Within r2SCAN, intermetallic La5Rh3 [I-4, #82] is found to have a Young's modulus of 40 GPa.
Within HSE06 with spin-orbit coupling where it matters, over all directions, YZnAsO [R-3m, #166] is found to have a mean electron effective mass of 0.39 m_e.
lithium cobalt aluminum oxide (LiCo4AlO8) [F-43m, #216] (temperature: 300, grain: 20, mass of: Li, mass: 28.0) was studied in Boltzmann equation in r2SCAN+U, with Li's mass set to 28, where its mean lattice thermal conductivity in grains of 20 nm at 300 K by the Boltzmann equation in r2SCAN+U, with one element's mass changed equals 8.65 W/(m K).
The (112) surface of lanthanum palladium silicide (LaPdSi3) [I4mm, #107] was studied in r2SCAN, where its surface energy equals 1.10 J/m2.
Within HSE06 with spin-orbit coupling, SnGeTe2 [R3m, #160] is found to have a calculated band gap of 0.39 eV.
TiVO4 [Cmmm] was studied in r2SCAN, where its density equals 4.46 g/cm³, its cohesive energy equals 6.39 eV/atom and its states at Fermi level equals 0.078 per eV per atom.
Within r2SCAN, vanadium oxide (V3O4) [I4132, #214] is found to have a net magnetic moment of 0.00 μB/atom.
Within r2SCAN, the (111) surface of ScFeRh2 [P4/mmm] is found to have a work function of 4.12 eV.
Within HSE06 with spin-orbit coupling, cesium lead hydride (CsPbH3) [R3m, #160] is found to have an excess of the least direct gap over the band gap with spin-orbit coupling in HSE06 of 0.01 eV.
Within r2SCAN+rVV10, magnesium cadmium antimonide (MgCdSb4) [F222, #22] is found to have a density of 5.60 g/cm³, an energy above competing phases of 30 meV/atom and a cohesive energy of 2.52 eV/atom.
Within HSE06, Ag2HgSiTe4 [Pc, #7] is found to have a calculated least direct gap of 1.14 eV.
Y2AlTeSeBr5 [C2] was studied in HSE06, where its calculated band gap equals 3.49 eV.